First-principles data

With HSE06, we obtain for S vacancy in Hg3CdS4 (Pmn21) (site 2a at 0 0.83 0.13) (remark: further charges may be stable) a transition level above valence band (+2/+1) of 0.87 eV, a transition level below conduction band (+2/+1) of 0.02 eV, a transition level above valence band (+1/0) of 0.89 eV and a transition level below conduction band (+1/0) of 0.00 eV.

Calculations on interstitial F in RhF3 (R-3c) with HSE06 yield a transition level above valence band (0/-1) of 1.54 eV and a transition level below conduction band (0/-1) of 1.60 eV.

Calculations on a vacant Sr site in Ca$_{2}$SrSe$_{3}$ (P-3m1, #164) (in the growth regime where the defect forms most readily) with r²SCAN+rVV10 with HSE06 band edges yield a formation energy with Fermi level at valence band top (charge +2) of 1.99 eV, a formation energy with Fermi level at valence band top (charge -1) of 2.93 eV and a formation energy with Fermi level at valence band top (charge -2) of 3.75 eV.

Calculations on the complex formed by a Ti atom occupying a Hf lattice site and a Sr atom occupying a Hf lattice site in ferroelectric orthorhombic HfO$_{2}$ with PBE0 (remark: the host may rearrange around Sr_Hf–Ti_Hf(+1); the host may rearrange around Sr_Hf(+1)) yield a binding energy (positive if they attract) (Sr_Hf(+1) + Ti_Hf(0) → Sr_Hf–Ti_Hf(+1)) of 0.68 eV.

With HSE06, we obtain for Si on Cu's site in Cu2CdSiSe4 (Pmn21) a transition level above valence band (+3/+1) of 0.26 eV, a transition level below conduction band (+3/+1) of 1.31 eV, a transition level above valence band (+1/0) of 1.55 eV and a transition level below conduction band (+1/0) of 0.02 eV.

With HSE06, we obtain for Fe on Nd's site in NdOCl (P4/nmm) (remark: 4f levels left out) a transition level above valence band (+1/0) of 1.57 eV, a transition level below conduction band (+1/0) of 4.50 eV, a transition level above valence band (0/-1) of 2.46 eV, a transition level below conduction band (0/-1) of 3.60 eV, a transition level above valence band (-1/-2) of 6.03 eV and a transition level below conduction band (-1/-2) of 0.03 eV.

Calculations on the (0 1 1) SnBaS$_{3}$ surface (Pnma, #62) (top layer S, then Sn, from the bulk band edges) with r²SCAN+rVV10 yield an electron affinity of 4.64 eV.

With HSE06, we obtain for a W atom occupying a Hf lattice site in ordered Hf$_{0.5}$Zr$_{0.5}$O$_{2}$ (Pc, #7) (long-range-ordered alloy) (remark: some electrons of W_Hf(-6) may be the host's own; W_Hf(-6) may not be converged; the host may rearrange around W_Hf(-6)) a metastable transition level above valence band (-5/-6) of 5.44 eV and a metastable transition level below conduction band (-5/-6) of 0.14 eV.

With r²SCAN with HSE06 band edges, we obtain for SnMgN$_{2}$ (Pna2$_{1}$, #33) a p type limit above valence band of 1.14 eV and a n type limit below conduction band of -0.59 eV.

Calculations on the complex formed by a S atom occupying an O lattice site and a Mg atom occupying a Si lattice site in low quartz (SiO$_{2}$) with PBE0 yield a transition level above valence band (+2/0) of 3.00 eV, a transition level above valence band (0/-1) of 4.43 eV and a transition level above valence band (-1/-2) of 4.82 eV.

With r²SCAN with HSE06 band edges, we obtain for a Li atom occupying a Sr lattice site in Al$_{4}$Sc$_{2}$Sr$_{6}$O$_{15}$ (C2, #5) (on the 4c site with fractional coordinates (0.17, 0.53, 0.5)) a zero phonon line (electron capture at charge 0) of 4.45 eV, a relaxation energy (electron capture at charge 0) of 1.24 eV, a mean phonon energy (electron capture at charge 0) of 62 meV, a lower bound on the Huang Rhys factor (electron capture at charge 0) of 19.8, a classical barrier to nonradiative capture (electron capture at charge 0) of 2.08 eV and an emission peak if radiative (electron capture at charge 0) of 3.21 eV.

Calculations on the (1 0 0) CaB$_{4}$O$_{7}$ surface (Pmn2$_{1}$, #31) (top layer CaO, then B, from the bulk band edges) with r2SCAN yield an electron affinity of -1.46 eV.